DFT results

crystal & space group & system & method & result \\
\hline
(112̄0)-oriented ordered In₀.₅Al₀.₅P₀.₅Sb₀.₅ surface & P3m1, no. 156 & film 4.2 angstroms in thickness & HSE06 & computed band gap 2.28 eV \\
(100)-oriented PdAg₃ surface & Pmmn, no. 59 & film 4.7 angstroms in thickness & EAM (force field) & surface energy 1.02 J/m² \\
YLuNi₈Cd₂ & P4̄m2, no. 115 & - & r2SCAN & density 9.512 g/cm³; mean distance to the nearest neighbour 2.568 Å; mean distance from Y to its 16 nearest neighbours 2.922 Å; mean distance from Lu to its 16 nearest neighbours 2.901 Å \\
(100)-oriented Sr₂CuFeO₃S surface & P4/nmm, no. 129 & film 5.8 angstroms in thickness & r2SCAN & work function 3.24 eV \\